Calculated properties

## cobalt disilicide [Fm-3m, No. 225], Pt on Co's site near Co on Si's site
DFT-PBEsol results
remark: not checked against measurements
formation energy relative to that of Pt on Si's site: 0.36 eV